Relaxed structures from a DFT study of the gas-phase oxidative addition Ru(PhEt) + SiHCl3 → RuH(SiCl3)(PhEt); PhEt: ethylbenzene

They can include metastable forms and fragments. Learned potentials proposed many of the starting structures.

A free molecule (8 C, 3 Cl, 11 H, 1 Ru and 1 Si atoms, singlet), relaxed in ωB97X-D3(BJ):
24
pbc="F F F"
Ru -0.409 0.702 0.978
C 1.999 -0.492 -1.755
H 2.837 -1.137 -2.062
H 1.751 0.152 -2.613
H 2.35 0.155 -0.936
C 0.815 -1.344 -1.31
H 0.442 -1.939 -2.163
H 1.147 -2.067 -0.549
C -0.362 -0.585 -0.735
C -0.673 0.755 -1.133
H -0.022 1.275 -1.834
C -1.813 1.438 -0.6
H -2.01 2.47 -0.894
C -2.604 0.818 0.379
H -3.421 1.359 0.858
C -2.282 -0.517 0.792
H -2.851 -0.973 1.605
C -1.23 -1.238 0.2
H -1.003 -2.251 0.536
Cl -0.013 0.733 3.478
Si 1.527 0.388 1.989
Cl 3.074 1.67 2.364
Cl 2.363 -1.46 2.368
H 0.391 2.087 1.035

The reactants' complex (8 C, 3 Cl, 11 H, 1 Ru and 1 Si atoms, triplet), relaxed in ωB97X-D3(BJ):
24
pbc="F F F"
Ru -1.638 0.768 2.133
C -1.137 -0.846 -2.271
H -0.404 -0.081 -2.575
H -0.577 -1.752 -1.988
H -1.757 -1.09 -3.148
C -1.994 -0.347 -1.102
H -2.559 0.549 -1.408
H -2.74 -1.111 -0.829
C -1.156 -0.016 0.11
C -0.851 -1.022 1.083
H -1.284 -2.02 0.976
C 0.014 -0.737 2.182
H 0.236 -1.513 2.918
C 0.593 0.559 2.318
H 1.259 0.779 3.155
C 0.297 1.57 1.356
H 0.74 2.563 1.454
C -0.57 1.281 0.259
H -0.783 2.055 -0.483
Cl 3.864 -1.269 -1.875
Si 2.752 0.029 -0.774
H 1.578 -0.666 -0.252
Cl 3.906 0.742 0.736
Cl 2.211 1.577 -1.973

The reactants' complex (8 C, 3 Cl, 11 H, 1 Ru and 1 Si atoms, triplet), relaxed in ωB97X-V:
24
pbc="F F F"
Ru -1.621 0.75 2.129
C -1.162 -0.841 -2.275
H -0.432 -0.074 -2.586
H -0.597 -1.748 -1.999
H -1.789 -1.085 -3.149
C -2.012 -0.346 -1.099
H -2.582 0.55 -1.401
H -2.756 -1.113 -0.824
C -1.168 -0.014 0.112
C -0.855 -1.022 1.082
H -1.285 -2.024 0.974
C 0.007 -0.734 2.185
H 0.233 -1.513 2.92
C 0.575 0.568 2.327
H 1.238 0.79 3.169
C 0.273 1.581 1.367
H 0.705 2.58 1.471
C -0.591 1.288 0.266
H -0.814 2.067 -0.472
Cl 3.949 -1.288 -1.872
Si 2.821 0.014 -0.788
H 1.643 -0.684 -0.266
Cl 3.954 0.747 0.732
Cl 2.267 1.551 -2.001
